Simulation summary

formation of Rh(PF3)4 and NH3 from RhH(PF3)4 and NH2 via gas-phase abstraction; ωB97X-D3(BJ); Hirshfeld charge on the Rh in the first product -0.02 e; N-H distance (new bond in the second product) 1.01 Å; N-H Mayer bond order (new bond in the second product) 1.00; Hirshfeld charge on the N in the second product -0.33 e
abstraction Rh(EtCp)(CO)2(g) + CH3(g) → Rh(cyclo[C(CH2CH2)CHCHCHCH])(CO)2(g) + CH4(g); ωB97X-D3(BJ); Hirshfeld charge on the Rh in the first product 0.21 e; C-H distance (new bond in the second product) 1.10 Å; C-H Mayer bond order (new bond in the second product) 1.00; Hirshfeld charge on the C in the second product -0.17 e